crystal, symmetry, system, functional, remark, result
CuAgSn2N2O2, Pm, constrained to the CuAgGe2N2O2 lattice, r²SCAN, -, mean distance to the nearest neighbour 1.932 Å; mean distance from the Sn site to its 4 nearest neighbours 1.971 Å
Ba2AgAs, R3m, -, GGA-PBEsol, -, energy of formation -0.63 eV per atom
BaPd4O8, R-3m, -, AM05+U, "doubtful: a missing or small moment may come from starting with too little spin, or none", density of states within about 0.4 eV of the Fermi level 0.836 states/eV per atom
HfZr2Pt3Ga3, Amm2, -, BEEF-vdW, -, volume 17.9 Å³ per atom
LiCaZn4Ga2Al2, C222, -, optPBE-vdW, -, energy of formation -0.20 eV per atom
MgMnCo2, P4/mmm, -, HSE, doubtful: it relaxed to a cell whose proportions differ from the given one's by over 8%, net moment 1.92 μB per atom
ScZn2, P6/mmm, "biaxial ε_∥ = -1%, (0001) plane", r²SCAN, -, strain normal to the (0001) plane 0.775 %
NaLuTe2, R-3m, -, GGA-PBEsol, -, static permittivity 15.6